Calculated properties

rev-vdW-DF2//r²SCAN+rVV10 run on otherwise unpassivated GaSb(110) surface, reaction C(CH3)3* → H* + CH2C(CH3)2(g) (β-hydride elimination; the group's β H atom goes to a surface Sb atom that is bonded to its site) at two bonded surface atoms (Ga-C(CH3)3 and bare Sb), 1.58 nm² cell (remark: not checked against measurements; a lower path may exist) finished: activation barrier (largest rise from a minimum to a saddle) = 1.91 eV, reverse barrier (from the adsorbed products) = 0.57 eV
PBEsol on HSE06 geometries run on GaP, O_P-S_P, charge +1, spin 1/2, about Cs symmetry, nucleus: P with 4 Ga at 2.36 to 2.37 Å, 9.81 Å from the atom with the most spin (remark: this charge is never the stable one; the isotropic part lacks core polarization; in a test radical the isotropic part was over 25% off the all-electron value) finished: isotropic ³¹P hyperfine coupling a = 10.1 MHz, axial ³¹P hyperfine coupling b (A∥ = a + 2b) = 1.66 MHz
HSE06-D3(BJ)//r²SCAN+rVV10 run on clean InAs(111)B-2×2, neutral C atom on As's site, 1.92 nm² cell (remark: r2SCAN+rVV10 missed its lab check) finished: segregation energy from the fifth atomic layer to an adatom's place (negative if favourable) = -0.88 eV, segregation energy from the fifth atomic layer to the top atomic layer (a site that bears an adatom) (negative if favourable) = 0.01 eV, segregation energy from the fifth atomic layer to the top atomic layer (a threefold site) (negative if favourable) = -0.11 eV, segregation energy from the fifth atomic layer to the third atomic layer (negative if favourable) = -0.24 eV
HSE06 (partly with r²SCAN force constants) + T-matrix run on monoclinic HfO2, Al_Hf, charge -1 (remark: not checked against measurements; the defect's scattering is probably a little low; a charged defect's resonance can depend on the cell's size; the host's anharmonic force constants fit less well than usual) finished: lowest resonant phonon-scattering frequency (sharp or broad, from the scattering phase shifts) = 4.4 THz
HSE06 on r²SCAN geometries run on amorphous In-Ga-Zn-O (In:Ga:Zn = 2:3:1), Zn atom (neighbours O at 1.88, 1.91, 2.09 and 2.18 Å; nearest metal Ga at 2.90 Å; 5.64 Å from the defect) at an O vacancy with one H 6.0 Å away (charge 0; as H on metal; the missing O was bonded to 1 In and 2 Ga; the metals nearest to the vacant site are In at 2.0 Å, Zn at 2.2 Å, Ga at 2.5 Å, Ga at 3.0 Å and In at 3.1 Å) (remark: a learned potential made the glass; this form is never the stable one in HSE06) finished: net s spin on the atom (in its PAW sphere) = 0.008 electrons, net p spin on the atom (in its PAW sphere) = 0.021 electrons, net d spin on the atom (in its PAW sphere) = 0.025 electrons
r²SCAN + one-dimensional multiphonon theory with HSE06 coupling run on AlN, O_i, net spin 0 μB at charge 0 and 1 μB at charge -1 (remark: one charge is never the lowest (negative U); the carrier changes its orbital on the way; one vibration describes it poorly; other routes probably dominate; such values missed their lab check badly, and real capture can be far faster) finished: direct multiphonon capture cross-section at 300 K (hole capture at charge -1) = 5.2e-17 cm²
PBEsol ΔSCF on r²SCAN+rVV10 geometries run on diamond(111), with one H on each top C atom, N atom (in C6H18HfN3; bonded to 2 C and Hf; one of 3 alike) of the adsorbed product of the step C-H* + Hf(NMe2)4 → C-Hf(NMe2)3* + HNMe2, coverage 1.14 per nm² (remark: its lab check passed, but had no case like this; the product may have lower forms) finished: core-level N 1s binding energy (from the vacuum level of the adsorbate-free surface, calibrated to one measured line) = 402.69 eV
r2SCAN run on Ni2Si [Pnma], La migration by the vacancy mechanism, on Ni's site, paired with a vacancy of Ni, axes b < a < c (remark: not checked against measurements; the host rearranges differently round the pair and the lone vacancy; in the lowest pair an atom of Si has filled the Ni vacancy and left its own site empty) finished: solute-vacancy binding energy (positive if they attract) = 1.81 eV
r²SCAN+rVV10 run on single Co adatom on the Cu_0.75Bi_0.25 top layer of Cu(100) (remark: the adatom is metastable, as it's lower once it enters or rearranges the surface; the added element's arrangement is assumed) finished: energy change on exchange with a surface atom = -1.266 eV
rev-vdW-DF2 run on atomic Cl adsorbed on Si-terminated tetragonal WSi2(112) precovered with 16.9 F per nm², 1.24 nm² cell (remark: this method missed its lab check on clean surfaces; the surface itself rearranges; the layer rearranges into a higher form than its reference, and a lower one may exist; the layer has a lower arrangement that the search missed; may include a further rebuilding of the surface) finished: adsorption energy (negative if bound) = -2.67 eV, change in adsorption energy from the clean surface (positive if weaker) = 1.15 eV
PBEsol on r²SCAN+rVV10 geometries run on a shorted capacitor of wurtzite AlN (0001) between Pt(111) electrodes, 8 cation planes thick, fcc Pt strained to fit the film, abrupt single-domain model, with 2/3 N added for each outermost cation at its top interface, at the bottom electrode (remark: the same calculation in r2SCAN+rVV10 missed its lab check; an electrode reconstructed; includes any change in the interface's bonding) finished: change in the electron barrier on polarization switching (pointing away from the electrode minus toward it) = 0.02 eV
PBEsol run on Co [P63/mmc], cleavage fracture on a (0001) plane decorated with Cr_Co substitutional defects, 4.78 Cr per nm² or 1 per 4 primitive cells of the plane, neutral cell, cut between atomic planes 1.98 Å apart finished: traction (at a rigid opening of 0.25 Å) = 29.2 GPa, traction (at a rigid opening of 0.45 Å) = 36.0 GPa, traction (at a rigid opening of 0.55 Å) = 36.5 GPa, traction (at a rigid opening of 0.65 Å) = 36.0 GPa, traction (at a rigid opening of 0.9 Å) = 31.4 GPa, traction (at a rigid opening of 1.4 Å) = 19.6 GPa
PW6B95-D3(BJ)//ωB97X-D3(BJ) run on pre-reactive complex for the protonolysis reaction AlF3 + CH3SH → Al(CH3S)F2 + HF in the gas phase, singlet (remark: not checked against measurements) finished: enthalpy at 298 K relative to the separated reactants = -106.3 kJ/mol
HSE06 on r²SCAN geometries run on amorphous In-Ga-Zn-O (In:Ga:Zn = 3:1:2), O atom (bonded to 2 In and 2 Zn; 3.81 Å from the defect) (the higher in coupling of 2 such) at an O vacancy (charge +2; the missing O was bonded to 1 In, 1 Ga and 1 Zn; nearest metals Zn at 1.8 Å, Ga at 2.0 Å, In at 2.6 Å, In at 3.3 Å and In at 3.4 Å) (remark: such values missed their lab check; a learned potential made the glass; the structure isn't a minimum in HSE06) finished: quadrupole coupling C_Q of ¹⁷O = -2.58 MHz
RPBE//rev-vdW-DF2 run on surface reaction cyclo[CH2CHCHCH2CHCHCHCH](ads) → cyclo[CH2CHCHCHCHCHCHCH](ads) + H(ads) on Rh(100) (remark: not checked against measurements) finished: reaction energy (each species adsorbed separately) = -0.44 eV
HSE06 run on bixbyite In2O3 [Ia-3], Ga_In-Mo_In, charge +1, spin 1, on the In site with 6 O at a mean 2.18 Å and the In site with 6 O at a mean 2.19 Å, about C1 symmetry, nucleus: Mo with 6 O at 2.00 to 2.17 Å, part of the defect and with the most spin (remark: not checked against measurements) finished: quadrupole coupling eQVzz/h of ⁹⁵Mo = 7.55 MHz, field-gradient asymmetry η = 0.35
PBEsol ΔSCF on r²SCAN+rVV10 geometries run on bare monoclinic ZrO2(-111), O atom (bonded to C, and to Zr of the surface; O-C 1.27 Å, O-surface Zr 2.22 Å) of intact adsorbed dicobalt hexacarbonyl tert-butylacetylene, coverage 0.75 per nm² (remark: not checked against measurements; at best metastable, as a reacted form is lower) finished: core-level O 1s binding-energy shift (relative to O bonded to C in gaseous CCTBA) = -3.24 eV
rev-vdW-DF2 run on uncoated RuAl(110) substrate, ordered monolayer of the amine C4H11N (R-NH2 → RNH2*, R = butyl), 5.32 molecules per nm², 2 per cell (remark: r2SCAN+rVV10's magnetism here may be an artefact) finished: number of gauche bonds in the tails = 0 per cell, mean number of bonds to the surface = 1 per molecule, mean bond length from the molecule's N to the surface's Ru = 2.27 Å
HSE06-D3(BJ)//r²SCAN+rVV10 run on clean Si(001)-2×1, reaction GeH3CH3(g) → GeH2CH3* + H* (dissociative adsorption) at neighbouring atoms of two dimers in one row (bare Si and bare Si), 2.36 nm² cell (remark: r2SCAN+rVV10 missed its lab check on barriers) finished: activation barrier (from the adsorbed state) = 0.60 eV
r²SCAN+rVV10 run on a-GeSe2, reaction Se-Se + CH3OH → Se-OCH3 + H-Se of one molecule with one Se-Se bond, at one 2.35 Å bond picked as typical, with the attacked Se bonded to 1 Se and 1 Ge, and the leaving Se to 1 Se and 1 Ge at an angle of 100° to the bond (remark: a learned potential made the glass) finished: zero-point correction to the energy of the molecule beside the bond before it reacts (relative to the free gas and the empty glass) = 0.04 eV, zero-point correction to the reaction energy (from the free gas and the empty glass) = -0.05 eV
PBEsol on HSE06 geometries run on 4H-SiC, Si-on-C antisite adjacent to a vanadium dopant on a Si site, 4H polytype, charge -1, spin 1, on the quasi-cubic site of C and the quasi-cubic site of Si, about C3v symmetry finished: net spin on all the C atoms = 0.25 electrons, net spin on all the Si atoms = 0.31 electrons, net spin on all the V atoms = 1.44 electrons
r²SCAN on r²SCAN+rVV10 geometries run on β-Si3N4 (0001) surface without adsorbates, C atom (in C4F5; bonded to 2 F and 2 C) of reacted octafluorocyclobutane (split into C4F5 (on N and Si) and 3 × F (on Si)), coverage 0.67 per nm² (remark: the surface is metastable, as it has a lower form; other products may be lower; less sure, as electrons probably drifted into a level that the hole pulls down) finished: Bader charge of C (with the core hole, counting its charge) = 0.09 e, adsorbate's gain of Bader electrons with the core hole (which overstates the charge transfer) = 0.54
r²SCAN on HSE06 geometries run on alpha-quartz SiO2 [P3221], Al on Si's site next to Zr on Si's site, charge 0, spin 1/2, about C1 symmetry, nucleus: Si with 4 O at 1.60 to 1.62 Å, 4.78 Å from the atom with the most spin (remark: HSE06, which gave the structure, may spread the hole too far; the isotropic part lacks core polarization) finished: isotropic ²⁹Si hyperfine coupling a = 1.02 MHz, axial ²⁹Si hyperfine coupling b (A∥ = a + 2b) = -0.12 MHz
HSE06 run on a regular Si-O bond near the interface of amorphous HfO2 on amorphous SiO2 (model 2), 0.7 Å into the amorphous SiO2 from interface 1, total charge 0, reaction: Si-O + H2 → Si-H + H-O (remark: one path at one site in one model; not checked against measurements) finished: forward barrier = 2.69 eV, reverse barrier = 0.69 eV, reaction energy (final less initial state) = 2.00 eV
one-shot HSE06 on r²SCAN+rVV10 orbitals and geometries run on unsupported (100) nanosheet comprising 6 cationic layers of orthorhombic Pca21-Hf0.5Zr0.5O2, polar axis c, Hf and Zr in alternate planes, 1×2 cell, bare, doped with 1 Zn for Hf and 1 O vacancy per 51 Å² cell, dopants in the second cation layer at the face with the lower vacuum level before doping (remark: not checked against measurements; the k-mesh can miss a band edge) finished: ionisation energy (face with the higher vacuum level before doping) = 8.37 eV, ionisation energy (face with the lower vacuum level before doping) = 8.58 eV, electron affinity (face with the higher vacuum level before doping) = 2.98 eV, electron affinity (face with the lower vacuum level before doping) = 3.19 eV, theoretical band gap (counting any surface states) = 5.39 eV
r2SCAN run on Ni2Al3 [P-3m1], V_Al–Br complex, the lowest of the inequivalent Al sites (remark: not checked against measurements; the lowest interstitial has a host atom off its site, which may take a high barrier to reach; includes the vacancy's move to another kind of site) finished: log10 of the vacancies per host atom needed to trap half of the Br (100 °C) = -45.8, log10 of the vacancies per host atom needed to trap half of the Br (400 °C) = -25.6, log10 of the vacancies per host atom needed to trap half of the Br (800 °C) = -16.2
binary-encounter-Bethe (BEB) theory on G0W0 levels//ωB97X-D3(BJ) run on gaseous c-C4H7F, name: fluorocyclobutane (remark: not checked against measurements) finished: total electron-impact ionization cross section at 12 eV = 0.0600 Å², total electron-impact ionization cross section at 15 eV = 0.918 Å², total electron-impact ionization cross section at 20 eV = 3.12 Å², total electron-impact ionization cross section at 30 eV = 6.87 Å², total electron-impact ionization cross section at 50 eV = 10.3 Å², total electron-impact ionization cross section at 70 eV = 11.2 Å²
r²SCAN+rVV10//rev-vdW-DF2 run on reaction Mo(N(CH3)2)4* → Mo(N(CH3)2)3* + N(CH3)2* on Si-terminated tetragonal MoSi2(112) (remark: the same calculation in rev-vdW-DF2 missed its lab check; the barrier may be far too high, as the path may not begin at the reactant's lowest pose; no saddle, as the path falls straight to the products; further bonds break past the saddle) finished: energy of the proposed path's top above the adsorbed reactant = 0.28 eV, energy of the proposed path's top relative to the gas-phase reactant = -3.14 eV
G0W0@ωB97X-D3(BJ)//ωB97X-D3(BJ) run on gaseous SnCl2(OEt), name: dichloro(ethoxo)tin (remark: not checked against measurements) finished: binding energy of occupied level 13 (counted from the highest, with levels of like energy grouped) = 13.9 eV, binding energy of occupied level 14 (counted from the highest, with levels of like energy grouped) = 14.6 eV, binding energy of occupied level 15 (counted from the highest, with levels of like energy grouped) = 15.5 eV, binding energy of occupied level 16 (counted from the highest, with levels of like energy grouped) = 15.7 eV, binding energy of occupied level 17 (counted from the highest, with levels of like energy grouped) = 16.2 eV, binding energy of occupied level 18 (counted from the highest, with levels of like energy grouped) = 17.0 eV
HISS run on HfZrO4 [Pc], Sc on Hf's site next to a vacancy of O, on the O site with 2 Hf + 1 Zr neighbours at a mean 2.11 Å, net spin 1 μB at charge -2 and 0 μB at charge -3, in a metastable form at charge -2 (remark: the pair isn't bound at some charges; such values missed their lab check) finished: relaxation energy (charge -2, from the geometry of charge -3) = 0.96 eV, Huang Rhys factor (charge -2, from the geometry of charge -3) = 36, effective phonon energy (charge -2, along the -2/-3 configuration coordinate) = 20 meV, relaxation energy (charge -3, from the geometry of charge -2) = 0.91 eV, Huang Rhys factor (charge -3, from the geometry of charge -2) = 29, effective phonon energy (charge -3, along the -2/-3 configuration coordinate) = 25 meV
binary-encounter-Bethe (BEB) theory on Hartree-Fock orbitals with an ωB97M-V threshold run on gaseous HfCl(OMe)3, name: chlorotrimethoxohafnium (remark: not checked against measurements) finished: total electron-impact ionization cross section at 12 eV = 0.211 Å², total electron-impact ionization cross section at 15 eV = 1.92 Å²
rev-vdW-DF2 run on alpha-phase Al2O3 with a clean exposed (1-102) plane, ordered monolayer of the carboxylic acid C9H18O2 (R-COOH → RCOO* + H*, R = octyl, H* on a surface anion), 4.11 molecules per nm², 1 per cell (remark: this kind of calculation missed its lab check) finished: monolayer thickness (from the uncoated surface's top atom to the molecules', not counting H) = 9.2 Å